Tl₂PaI₄Br₂ in C2/m, No. 12 by r²SCAN+rVV10 → number of electrons in occupied 6s states per Tl atom 2.0, centroid of the occupied Tl 6s PDOS (E_VBM = 0) -5.51 eV, number of electrons in occupied 6p states per Tl atom 0.8, number of electrons in occupied 6d states per Pa atom 2.4, number of electrons in occupied 5f states per Pa atom 1.9, centroid of the occupied Pa 5f PDOS (E_VBM = 0) -1.08 eV
SrLa₂ in P-3m1, No. 164 by DFT (r2SCAN) → volume per atom 44.4 Å3/atom
antimonous sulfate in R-3, No. 148 by DFT (r2SCAN) (remark: elastically unstable) → density ρ 3.30 g/cm^3
MnCo₅Pt₆ in P2/m, No. 10 by DFT (r2SCAN) → magnetic moment at the Mn site 3.89 μB
CsErZnTe₃ in Cmcm, No. 63 by r²SCAN+rVV10 shifted to the HSE06 gap → index of refraction along a at a wavelength of 589 nm 2.91, index of refraction along b at a wavelength of 589 nm 2.61, refractive index along the c axis at 589 nm 2.85
Ba₂YMnS₅ in Cmc2₁, No. 36 by r²SCAN+rVV10 → number of electrons in occupied 5p states per Ba atom 6.0, centroid of the occupied Ba 5p PDOS (E_VBM = 0) -11.96 eV, number of electrons in occupied 4d states per Y atom 1.8, number of electrons in occupied 3d states per Mn atom 5.4, centroid of the occupied Mn 3d PDOS (E_VBM = 0) -2.75 eV, number of electrons in occupied 3p states per S atom 5.0
La₃PdCu₂In₃ in P-62m, No. 189 by DFT (r2SCAN) → mean imaginary part of the interband dielectric function from 800 to 2500 nm 32
Sr₁₆Ru₁₅O₄₈ in P-1, No. 2 by DFT (r2SCAN) → first-neighbor distance r(Ru–O) 1.83 Å, first-neighbor distance r(Sr–O) 2.47 Å